Computed values

YNiZn (Pnma), (112) facet, without spin polarization by DFT (r2SCAN) → work function 3.6 eV
cubic Li3Sb by hybrid DFT (HSE06) → calculated band gap 1.2 eV; vs lab value: band gap = 1.25 eV (β)
Y2Zr2N3 (R-3m) by DFT (r2SCAN) (remark: the magnetic order is undecided) → largest atomic moment 0.15 μB, magnetisation 0.11 T, size of the spin polarisation at Fermi level 3 %, lead of parallel spins over the best other order 1 meV per magnetic atom
Pr2NdSi2 (P4/mbm), (310) facet by DFT (r2SCAN) → work function 3.2 eV
Al2WO6 (P-31m) by QSGW with the vertex → band gap by QSGW with the vertex 4.94 eV, least direct gap by QSGW with the vertex 5.35 eV
CaCu2Ge2 (I4/mmm), (102) facet by DFT (r2SCAN) → work function 3.6 eV
BaAl5 (P6/mmm), (30-31) facet by r²SCAN+rVV10 → surface energy 0.9 J/m²
InSbTe3 (R-3m) by r²SCAN+rVV10 → density 6.38 g/cm³, energy above competing phases 19 meV/atom, cohesive energy 2.85 eV/atom